Simulation summary

Formula & Symmetry & Method & Mean atomic volume [Å^3/atom] \\
\hline
Al3AsSb2 & Imm2 & revPBE+D3(BJ) & 26.4 \\